Calculated properties

TaNb3P4 (C2) was studied in DFT-PBEsol, where its lattice constant a equals 4.690 Å, its lattice constant b equals 11.29 Å and its lattice constant c equals 4.690 Å.

Within DFT-PBE, Pb at the Ga position in ordered Ga0.5Al1.5O3 (R-3) (substitution level 1/4) is found to have a lattice constant a of 5.011 Å, a lattice constant c of 13.82 Å, a mean distance from the doped site to its 6 nearest neighbours of 2.266 Å and a change in volume per atom of 4.379 %.

ordered Hf0.25Ti0.75O2 (C2/m) was studied in DFT-PBEsol, where its lattice constant a equals 9.270 Å, its lattice constant b equals 6.033 Å, its lattice constant c equals 4.657 Å, its density equals 5.739 g/cm³, its mean distance to the nearest neighbour equals 1.958 Å and its β of the conventional cell equals 90.42 °.

Si at the As position in zincblende GaAs (substitution level 1/16) was studied in DFT-PBE, where its lattice constant a equals 5.763 Å, its mean distance from the doped site to its 4 nearest neighbours equals 2.424 Å and its change in volume per atom equals -0.246 %.

S substituting for Cl in Cs2ReCl6 (Fm-3m) (1 in 24) was studied in DFT-PBEsol, where its lattice constant a equals 10.20 Å, its mean distance from the doped site to its nearest neighbour equals 2.167 Å and its change in volume per atom equals -0.466 %.

Within DFT-PBE, Ta at the Hf position (site 2 of 2) in ordered Hf0.75Zr0.25C (R-3m) (substitution level 1/12) is found to have a lattice constant a of 3.288 Å, a lattice constant c of 32.23 Å, a mean distance from the doped site to its 6 nearest neighbours of 2.279 Å and a change in volume per atom of -0.815 %.

Within DFT-r2SCAN, Sn substituting for Sb in Mg3Sb2 (P-3m1) (1 in 12) is found to have a lattice constant a of 4.580 Å, a lattice constant c of 7.203 Å, a mean distance from the doped site to its 7 nearest neighbours of 2.913 Å and a change in volume per atom of -0.020 %.

A substitutional Mg atom in Cu (Fm-3m) (substitution level 1/27) was studied in DFT-PBE (remark: doubtful: the k-mesh, or the interpolation on it, may be too coarse), where its lattice constant a equals 3.662 Å and its change in volume per atom equals 1.536 %.

B substituting for Al (next to 5 Al and 7 Cu) in Cu3Al4 (C2/m) (1 in 20) was studied in DFT-PBE, where its lattice constant a equals 8.655 Å, its lattice constant b equals 2.841 Å, its lattice constant c equals 8.053 Å, its mean distance from the doped site to its 12 nearest neighbours equals 2.668 Å and its change in volume per atom equals -0.641 %.

Within DFT-r2SCAN, ScIn5N6 (scandium indium nitride) (R3) is found to have a lattice constant a of 6.138 Å and a lattice constant c of 17.04 Å.

Within PBE+D3(BJ), ordered WS1.5Se0.5 (Cm) is found to have a lattice constant a of 12.39 Å, a lattice constant b of 3.187 Å, a lattice constant c of 5.515 Å, a density of 8.366 g/cm³, a mean distance to the nearest neighbour of 2.426 Å and a β of the conventional cell of 98.39 °.

the Ba-Mg-Al compound BaMg2Al2 (Cm) was studied in DFT-PBE, where its lattice constant a equals 13.65 Å, its lattice constant b equals 4.472 Å and its lattice constant c equals 10.29 Å.

Within DFT-PBEsol, Cd substituting for Al in In2GaAlN4 (P3m1) (1 in 4) is found to have a lattice constant a of 3.360 Å, a lattice constant c of 11.02 Å, a mean distance from the doped site to its 4 nearest neighbours of 2.220 Å and a change in volume per atom of 2.403 %.

Within r2SCAN+D3(BJ), In2Ga4Se3S3 (Cm) is found to have a lattice constant a of 19.55 Å, a lattice constant b of 3.744 Å, a lattice constant c of 8.338 Å, a density of 4.736 g/cm³, a mean distance to the nearest neighbour of 2.406 Å and a β of the conventional cell of 104.7 °.

Within DFT-PBEsol, Hg substituting for Ga in InGaZnO4 (R3m) (1 in 4) is found to have a lattice constant a of 3.373 Å, a mean distance from the doped site to its 5 nearest neighbours of 2.141 Å and a change in volume per atom of 3.442 %.

Within DFT-PBEsol, a sheet of MoSe2 is found to have a lattice constant a of 3.267 Å and a height between the outermost atoms of 3.326 Å.